Simulation summary

clean (001)-oriented C54 TiSi₂ surface, surface Si atom (bonded to 2 Si and 3 Ti, and to C of the adsorbate; 0.1 Å below the adsorbate-free surface's top heavy atom; one of 2 alike) beside intact adsorbed CF2, 0.64 nm⁻² coverage
functional: r2SCAN on r2SCAN+rVV10 geometries
remark: the thin slab distorts; the surface is metastable, as it has a lower form; at best metastable, as a reacted form is lower
Q_Bader of Si (ground state): 0.10 e
final-state partial charge on Si from Bader analysis, including the charge of the core hole: -0.61 e

wet-etch cleavage of the Ge–O bond of Ge(GeH₃)₂(OH)–OGeH₃ (Ge native-oxide cluster model) by HCl(aq), microsolvated by 3 additional H2O, c(preassociated etchant) = 1 mol/L, associative path
functional: LC-ωPBE-D3(BJ)/SMD//B3LYP-D4
remark: this method missed its lab check
ΔG‡(25 °C, largest rise from reactants or any earlier minimum): 20.5 kJ/mol
lg(k/s⁻¹) per bond from Eyring theory at 25 °C and c(preassociated etchant) = 1 mol/L: 9.2

reaction NiCp(NO)* → Ni(NO)* + (Cp)* on Al-terminated Ni2Al3(10-11)
functional: rev-vdW-DF2
remark: this method puts whole depositions too far uphill; a ligand is bound by another atom than usual
reaction energy with each species adsorbed separately: -0.59 eV

C diffusion along the Σ3 (110) twist grain boundary in bcc Mo
functional: DFT (r2SCAN)
remark: this method missed its lab check
energy of C in the substitutional position above its ground-state configuration there: 1.95 eV
interstitial carbon energy relative to the most stable carbon state there: 0.00 eV

Nb_4/CH₃–Si(111) (one CH₃ on each top-layer Si atom), unreacted adsorbed state
functional: r2SCAN+rVV10
remark: this method missed its lab check; may include a change of the surface itself; rests on an intact structure that is metastable against reacting with the surface
E(heaped or upright) − E(flat-lying): -0.07 eV

2H-AlN, Be_{Al}–Be_{Al} center, charge -1, spin 1/2, about Cs symmetry, nucleus: N with 4 Al at 1.88 to 1.91 Å, 2.89 Å from the atom with the most spin, mean of 2 alike
functional: hybrid DFT (HSE06)
¹⁴N A-tensor eigenvalue of smallest magnitude: 1.58 MHz
intermediate-magnitude principal value of the ¹⁴N hyperfine tensor: 1.62 MHz
largest-magnitude principal value of the ¹⁴N hyperfine tensor: 7.11 MHz
core contribution to A_iso(¹⁴N): -1.65 MHz

PdSi (Pnma)
functional: DFT (r2SCAN)
Fermi-level density of states D(E_F) of the bulk crystal: 0.250 states/(eV atom)

amorphous In-Ga oxide (In:Ga = 1:5), O atom (bonded to 3 Ga; 3.12 Å from the defect) at an O vacancy holding one H (charge -1; as H on metal; the missing O was bonded to 1 In and 2 Ga; nearest metals Ga at 1.3 Å, Ga at 2.0 Å, In at 2.2 Å, Ga at 3.5 Å and Ga at 3.6 Å)
functional: LAK on r2SCAN geometries
remark: such values missed their lab check; a learned potential made the glass; metals trap two of the electrons, and in HSE06 such forms are almost never as stable as charge +1
¹⁷O C_Q: 4.36 MHz

O vacancy with 2 added F atoms near the amorphous HfO₂/amorphous SiO₂ interface, 1.5 Å into the a-SiO₂ from interface 1
functional: hybrid DFT (HSE06)
remark: one site in one model; not checked against measurements
energy gained by binding 2 separate interstitial F atoms from 4.8 Å into a-SiO₂ (positive if bound), E_F at the top of the a-HfO₂ valence band: 5.38 eV
binding energy (positive if bound) relative to 2 separate atoms of interstitial F 4.8 Å into the amorphous SiO₂, Fermi level at mid-gap of amorphous HfO₂: 5.38 eV
E_b (positive = bound) vs. 2 isolated interstitial F atoms 4.8 Å into a-SiO₂, E_F at the CBM of a-HfO₂: 1.12 eV

gaseous FCO, name: fluoroformyl radical
functional: binary-encounter-Bethe (BEB) theory on G0W0 levels//ωB97X-D3(BJ)
remark: not checked against measurements
electron energy at the peak of the ionisation cross section: 107 eV

amorphous indium gallium oxide with an atomic In:Ga ratio of 2:1, Ga atom (bonded to 4 O at 1.81 to 1.95 Å), quenched structure 7, no defects
functional: HSE06 on r2SCAN geometries
remark: such values missed their lab check; a learned potential made the glass; the sign means little, as η is near 1
⁷¹Ga quadrupolar coupling constant C_Q: -22.5 MHz

gaseous NbCl4(OtBu), name: (tert-butoxo)tetrachloroniobium
functional: B2GP-PLYP-D3(BJ)//ωB97X-D3(BJ)
remark: not checked against measurements; the ion is at best metastable
adiabatic ionisation energy: 9.36 eV